Within r2SCAN, IrAsS in Pca21 is found to have an Ir 5d orbital occupancy per atom of 7.9, a centroid of the occupied Ir 5d PDOS (E_VBM = 0) of -2.43 eV, an As 4s orbital occupancy per atom of 1.6, a centroid of the occupied As 4s PDOS (E_VBM = 0) of -10.73 eV, an As 4p orbital occupancy per atom of 3.3 and a centroid of the occupied As 4p PDOS (E_VBM = 0) of -3.56 eV.
Within r2SCAN, the hafnium titanium indium carbide Hf3TiIn2C2 in P3m1 is found to have an In 5p orbital occupancy per atom of 2.3, a centroid of the occupied In 5p PDOS (EF = 0) of -2.60 eV, a C 2p orbital occupancy per atom of 3.3 and a centroid of the occupied C 2p PDOS (EF = 0) of -3.58 eV.